First-principles data

Formula & Space group & System & Functional & Remark & E_vac − EF [eV] \\
\hline
Nb5Ru6Pd (001) & Immm & 19.1 Å film & HSE06 hybrid DFT & - & 4.63 \\
CaCu4Zn4 & I4/m & (101) surface, 7.6 Å film & r2SCAN meta-GGA & - & 4.04 \\
Pd6Sb2P (10-10) & P-62m & 18.0 Å film & DFT (PBEsol) & - & 4.67 \\
HgGaTeI & - & neutral Ga-on-Te antisite in a sheet, 36-atom cell & r²SCAN+D4 & doubtful & 5.01 \\
AuAl8 & I4/mmm & (001) surface, 8.0 Å film & r²SCAN+rVV10 & - & 4.53 \\
LaZrPd2Sb2 (10-10) & P-3m1 & 7.9 Å film & HSE12 & - & 4.28 \\
L12 TaRh3 & Pm-3m & (111) surface, 17.8 Å film & HSE06 hybrid DFT & - & 4.82 \\
MgIrO4 & P21/c & (001) surface, 7.5 Å film & DFT-LDA & - & 5.76 \\